unfunctionalized GaN(10-10), ordered monolayer of the carboxylic acid C13H10O2 (R-COOH → RCOO* + H*, R = biphenyl-4-yl, H* on a surface anion), 4.06 molecules per nm², 2 per cell | optB88-vdW on rev-vdW-DF2 geometries (remark: this kind of calculation missed its lab check; such changes were mostly too negative) | change in work function on coating (the step in the vacuum level, with no band bending): -1.32 eV
bare Ag(111), ordered monolayer of the carboxylic acid C13H23F3O2 (R-COOH → RCOO* + ½ H2, R = 12,12,12-trifluorododecyl), 3.97 molecules per nm², 2 per cell | BEEF-vdW on rev-vdW-DF2 geometries (remark: this kind of calculation missed its lab check; such changes were mostly too negative) | change in work function on coating: 1.25 eV
uncovered (110) surface of GeO₂ with the rutile structure, ordered monolayer of the thiol C8H18S (R-SH → RS* + H*, R = octyl, H* on a surface anion), 3.74 molecules per nm², 2 per cell | r²SCAN+rVV10 on rev-vdW-DF2 geometries (remark: this kind of calculation missed its lab check; sensitive to the slab's thickness; such changes were mostly too negative) | change in work function on coating (the step in the vacuum level, with no band bending): -1.84 eV
bare Re(0001), ordered monolayer of the phosphonic acid C8H19O3P (R-PO(OH)2 → RPO3H* + ½ H2, R = octyl), 4.36 molecules per nm², 2 per cell | rev-vdW-DF2 (remark: this kind of calculation missed its lab check; such changes were mostly too negative) | change in work function on coating: -2.59 eV